Computed values

Crystal & Case & Functional & Remark & Result \\
\hline
a free-standing (001) film of 6 cation layers cut from polar orthorhombic (Pca21) HfO2 & polar axis c, with 1 H2O taken up on each face and 1 × (H⁺ taken off on the positive face and H⁺ added on the negative face) per 26 Å² cell & r²SCAN on r²SCAN+rVV10 geometries & not checked against measurements & surface formation energy (mean of both faces, relative to the crystal and free H2O at 0 K) 0.8 J m-2; energy above the monoclinic bulk (space group P21/c), with H2O referenced to the free molecule at 0 K 268.9 meV per cation; total energy of the corresponding bulk phase relative to the bulk m-phase (P21/c) 61.7 meV per cation \\
slab model of the monoclinic ZrO2 (100) surface (P21/c, free-standing, 6 cation layers) & biaxially strained by +1.5%, no adsorbates & one-shot HSE06 on r²SCAN+rVV10 orbitals and geometries & not checked against measurements & surface formation energy (mean of both faces, relative to the equally strained crystal) 1.6 J m-2; E − E_bulk(monoclinic P21/c, unstrained) 489.0 meV per cation; energy of the bulk counterpart under the same strain above the strain-free bulk P21/c phase 22.0 meV per cation \\
unsupported (100) nanosheet comprising 8 cationic layers of t-Hf0.5Zr0.5O2 (P42/nmc) & Miller indices referred to a 3.6 × 3.6 × 5.2 Å cell, alternating Hf and Zr planes, 1 O each replaced by 2 F per surface per 37 Å² cell & PBEsol on r²SCAN+rVV10 geometries & not checked against measurements; it may have no barrier to the lower form; only metastable & surface formation energy (mean of both faces, relative to the crystal and free HF and H2O at 0 K) 0.3 J m-2; relative energy (references: monoclinic P21/c bulk, free HF and free H2O, 0 K) 188.0 meV per cation; absolute vacuum-level difference between the two surfaces 0.00 eV \\